Computed values

Formula	Space group	System	Functional	Remark	Result
bare m-ZrO2(-111) surface	-	Si atom (in Br3Si; bonded to 3 Br, and to O of the surface) of reacted SiBr4 (split into Br3Si (on O and Zr) and Br (on Zr)), coverage = 0.75/nm2	r²SCAN on r²SCAN+rVV10 geometries	other products may be lower	Bader effective charge of silicon in the ground state 2.78 e; Bader atomic charge q(Si) in the core-hole final state, hole charge counted 1.93 e; adsorbate Bader electron gain in the core-hole state (overstates charge transfer) 0.30
adsorbate-free CoSi2(111) cut to expose an intact Si-Co-Si sandwich layer	-	surface Si atom (bonded to 3 Co and 2 Si, and to N of the adsorbate; 0.1 Å above the adsorbate-free surface's top heavy atom) beside intact adsorbed Al(NMe2)3, coverage = 0.91/nm2	r²SCAN on r²SCAN+rVV10 geometries	-	Bader effective charge of silicon in the ground state 0.96 e; Bader atomic charge q(Si) in the core-hole final state, hole charge counted 0.09 e
4H-SiC	P63mc	B on C's site next to Ge on Si's site, 4H polytype, charge -1, on the C site with 4 Si at 1.89 Å and the Si site with 4 C at 1.89 to 1.90 Å	r2SCAN meta-GGA	-	q_Bader(Si) averaged over 2 atoms 3.9 Å from the defect center 2.77 e
bare m-HfO2(-111) surface	-	Si atom (bonded to 2 H and 2 N, and to O of the surface) of intact adsorbed SiH2(NHtBu)2, coverage = 0.76/nm2	r²SCAN on r²SCAN+rVV10 geometries	at best metastable, as a reacted form is lower	Bader effective charge of silicon in the ground state 2.92 e; Bader atomic charge q(Si) in the core-hole final state, hole charge counted 2.51 e; adsorbate Bader electron gain in the core-hole state (overstates charge transfer) 0.32